Computed values

Zr4RuGa [P4/mcc] by r2SCAN meta-GGA -> mass per unit volume 7.277 g/cm^3, mean nearest-neighbour distance 2.783 Å, unit cell dimension a 6.558 Å, unit-cell parameter c 5.684 Å, average Ru-site bond length (10 nearest neighbors) 2.786 Å
SrCu2PbSb2 [P-3m1] by r2SCAN meta-GGA -> mass per unit volume 7.231 g/cm^3, mean nearest-neighbour distance 2.843 Å, unit cell dimension a 4.475 Å, unit-cell parameter c 8.813 Å, average Pb-site bond length (12 nearest neighbors) 3.354 Å
BaAgGa2 [Cmcm] by r2SCAN meta-GGA -> mass per unit volume 6.323 g/cm^3, mean nearest-neighbour distance 2.860 Å, unit cell dimension a 4.399 Å, unit-cell edge length b 12.50 Å, unit-cell parameter c 7.349 Å, average Ag-site bond length (6 nearest neighbors) 2.668 Å
ordered NiSe1.5S0.5 [C2/m], C2/m order with 33% unlike pairs by r2SCAN+D3(BJ) -> mass per unit volume 6.200 g/cm^3, mean nearest-neighbour distance 2.325 Å, unit cell dimension a 11.52 Å, unit-cell edge length b 3.496 Å, unit-cell parameter c 11.51 Å, conventional-cell β 116.7 °
Sr2IrCu [R3m] by r2SCAN meta-GGA -> mass per unit volume 5.739 g/cm^3, mean nearest-neighbour distance 2.807 Å, unit cell dimension a 4.277 Å, unit-cell parameter c 23.61 Å, average Cu-site bond length (3 nearest neighbors) 2.470 Å
HfSnPt2S8 [C2/m], C2/m order with 33% unlike pairs by r2SCAN meta-GGA -> mass per unit volume 5.976 g/cm^3, mean nearest-neighbour distance 2.433 Å, unit cell dimension a 12.69 Å, unit-cell edge length b 7.179 Å, unit-cell parameter c 12.18 Å, conventional-cell β 109.1 °
HfAg8 [I4/mmm] by GGA-PBEsol -> mass per unit volume 11.21 g/cm^3, mean nearest-neighbour distance 2.880 Å, unit cell dimension a 8.763 Å, unit-cell parameter c 4.017 Å, average Hf-site bond length (12 nearest neighbors) 2.895 Å
V7Ga2O6 [C2/m] by r2SCAN meta-GGA (remark: doubtful: a missing or small moment may come from starting with too little spin, or none) -> mass per unit volume 6.223 g/cm^3, mean nearest-neighbour distance 2.006 Å, unit cell dimension a 17.05 Å, unit-cell edge length b 2.679 Å, unit-cell parameter c 7.154 Å, conventional-cell β 104.8 °
ordered ZnS0.5Se0.25Te0.25 [I-42m] by r2SCAN meta-GGA -> mass per unit volume 4.928 g/cm^3, mean nearest-neighbour distance 2.410 Å, unit cell dimension a 5.647 Å, unit-cell parameter c 11.25 Å, average Zn-site bond length (4 nearest neighbors) 2.445 Å
SrAu4Bi4 [I4/m] by GGA-PBEsol -> mass per unit volume 11.93 g/cm^3, mean nearest-neighbour distance 2.862 Å, unit cell dimension a 9.739 Å, unit-cell parameter c 5.024 Å, average Sr-site bond length (8 nearest neighbors) 3.230 Å
CrMoO6 [P4/mmm] by r2SCAN meta-GGA -> mass per unit volume 3.981 g/cm^3, mean nearest-neighbour distance 1.833 Å, unit cell dimension a 3.716 Å, unit-cell parameter c 7.371 Å, average Cr-site bond length (6 nearest neighbors) 1.836 Å
Mo11Cr [Cmmm] by r2SCAN meta-GGA -> mass per unit volume 9.972 g/cm^3, mean nearest-neighbour distance 2.692 Å, unit cell dimension a 4.431 Å, unit-cell edge length b 13.28 Å, unit-cell parameter c 6.269 Å, average distance from the Mo site to the atoms in its nearest-neighbour shell 2.836 Å